DFT results

| Formula | Space group | Theory | Remark | Energy relative to the composition-weighted average of CdHg₃SeTe₃ and CdZn₃SeTe₃ in their R3m forms [meV per atom] |
|---|---|---|---|---|
| CdZnHg2SeTe3 | Cm | r2SCAN+rVV10 | doubtful: it includes the strain energy of another functional's geometry | 2.584 |